Compound & Case & Functional & Length of the new Si-H bond in the product [Å] \\
\hline
Si(111) surface with each topmost Si atom bonded to one H atom & etch step (*Si)GeH2(OH) → *SiH + GeH(OH)(g) (GeH(OH) leaving), simulation box with 1.15 nm² in-plane area & r2SCAN+rVV10 & 1.50 \\